Computed values

DFT-LDA run on Ge2PBr, atomically thin sheet, strained -1% along both in-plane axes finished: hole conductivity effective mass (directional harmonic mean) = 0.342 mₑ, strain energy Es = 1.307 meV atom⁻¹, average in-plane stress σ2D (+ tensile, − compressive) = -1.058 N/m
DFT (PBE) run on InCdS2Br [C2/m] finished: hole conductivity effective mass (directional harmonic mean) = 2.312 mₑ, shear modulus (VRH average) = 17.20 GPa, VRH-averaged elastic modulus E = 44.68 GPa, Poisson's ratio (Hill) = 0.299, polycrystalline P-wave velocity = 3.495 km s⁻¹
rSCAN run on ordered Hg0.5Mg0.5S [P3m1] finished: hole conductivity effective mass (directional harmonic mean) = 0.407 mₑ
optB88-vdW run on ordered CdSe0.2Te0.8 [R3m], -1.2% equibiaxial strain in (0001) finished: hole conductivity effective mass (directional harmonic mean) = 0.128 mₑ
r2SCAN+rVV10 run on ZnPbO2 [P4mm] (remark: doubtful) finished: hole conductivity effective mass (directional harmonic mean) = 0.826 mₑ
DFT (PBE) run on SnCP2H5I3 [Amm2] finished: hole conductivity effective mass (directional harmonic mean) = 0.846 mₑ
r2SCAN+rVV10 run on Ti2HfBaO7 [Imma] (remark: doubtful: the result may have an error that comes from the set-up or the analysis) finished: hole conductivity effective mass (directional harmonic mean) = 0.710 mₑ
rev-vdW-DF2 run on TaBiSr2O6 [Pmm2] (remark: doubtful) finished: hole conductivity effective mass (directional harmonic mean) = 1.161 mₑ
r2SCAN meta-GGA run on MgCdZn8Se10 [P3m1], -1.5% biaxial strain in the (10-10) plane finished: hole conductivity effective mass (directional harmonic mean) = 0.510 mₑ, strain energy Es = 3.900 meV atom⁻¹, half-trace of the in-plane stress tensor (compression negative) = -1.671 GPa
DFT (PBEsol) run on Al2GaScO6 [R3] (remark: doubtful) finished: hole conductivity effective mass (directional harmonic mean) = 1.121 mₑ
rVV10 run on Ga2AlN3 [Fmm2] (remark: doubtful: it relaxed to a cell whose proportions differ from the given one's by over 8%) finished: hole conductivity effective mass (directional harmonic mean) = 1.156 mₑ
PW91 run on TaBiCs4Cl12 [R-3m], -0.5% equibiaxial strain in (0001) finished: hole conductivity effective mass (directional harmonic mean) = 3.275 mₑ
MS2 run on ordered Ga0.5Al0.5P [P3m1], +1.5% strain along [11-20], no Poisson relaxation finished: hole conductivity effective mass (directional harmonic mean) = 0.339 mₑ, strain energy Es = 2.345 meV atom⁻¹, uniaxial stress σ (positive in tension) = 2.431 GPa
DFT (PBEsol) run on corundum-type Ga2O3, +1.5% equibiaxial strain in (0001) finished: hole conductivity effective mass (directional harmonic mean) = 1.488 mₑ, strain energy Es = 5.461 meV atom⁻¹, half-trace of the in-plane stress tensor (compression negative) = 6.691 GPa
r2SCAN+rVV10 run on TaAl2SbO8 [Cm] (remark: doubtful) finished: hole conductivity effective mass (directional harmonic mean) = 3.320 mₑ
DFT (PBE) run on TiCs4Se4 [P-43m] (remark: doubtful) finished: hole conductivity effective mass (directional harmonic mean) = 2.271 mₑ